Simulation summary

As2Se2Te (R-3m)
functional: hybrid DFT (HSE06)
theoretical minimum vertical gap between the valence and conduction bands: 0.48 eV
theoretical SOC-corrected band gap: 0.41 eV
observed: As2Se2Te (amorphous): optical gap 1.0 eV (298 K, glass; edge at 15% transmission, 0.178 cm thick (absorption about 8 cm-1), optical transmission)

ordered Ba0.2Sr0.8O (C2/m)
functional: hybrid DFT (HSE06)
magnetic moment: 0.00 μ_B/atom